Simulation summary

According to HSE, orthorhombic Ga<sub>3</sub>In<sub>5</sub>As<sub>8</sub> in Pmm2 (Pmm2 order with 54% unlike pairs) (remark: doubtful: it includes the strain energy of another functional's geometry) has an energy relative to the Pmm2 ordering with 38% unlike pairs of 0.067 meV atom⁻¹.